compound & case & method & remark & transition-state energy relative to that on the clean surface, both referenced to the gas phase [eV] \\
\hline
CH₃OH* dissociation to CH₂OH* + H* on C₂H₅/Ru(0001) with 5.9 C₂H₅ species/nm² & surface cell area 1.02 nm² & r²SCAN+rVV10//rev-vdW-DF2 & the same calculation in rev-vdW-DF2 missed its lab check on clean surfaces' barriers; the barrier may be too high, as the path starts above the reactants' lowest state; it binds differently on the clean surface & 1.04 \\
CH₃OH* dissociation to CH₂OH* + H* on C₆H₆/Mo(110) with 1.7 C₆H₆ species/nm² & surface cell area 1.75 nm² & optB88-vdW//rev-vdW-DF2 & the same calculation in rev-vdW-DF2 missed its lab check on clean surfaces' barriers; the clean surface's cell may differ in width & 0.04 \\
reaction H2O2* → 2 OH* on Rh(111) precovered with 1.9 (MeCp) per nm² & surface cell area 1.57 nm² & r²SCAN+rVV10//rev-vdW-DF2 & the same calculation in rev-vdW-DF2 missed its lab check on clean surfaces' barriers; the slab's lower magnetic state isn't used; the clean surface's value is doubtful; the clean surface's cell may differ in width & 0.02 \\
the reaction Ir(hfac)(CO)2* → Ir(CF3C(O)CC(CF3)O)(CO)2* + H* on Ir(111) precovered with 5.6 CO per nm² & 1.61 nm² cell, hfac: hexafluoroacetylacetonate & r²SCAN+rVV10//rev-vdW-DF2 & the same calculation in rev-vdW-DF2 missed its lab check on clean surfaces' barriers; it binds differently on the clean surface & 0.93 \\